Compound  Space group  Method  Result
Cr4GaC2S  P-6m2  r2SCAN  EFG Vzz (S) 4.06 ×10²¹ V/m²; EFG asymmetry (S) 0.00; size of the S NMR quadrupolar coupling CQ 6.82 MHz; highest zero-field quadrupole resonance frequency of the S nuclei 3.41 MHz
triclinic Ag2Mn3P4O14  P-1, No. 2  HSE06  theoretical smallest direct band-gap energy Eg,dir 3.49 eV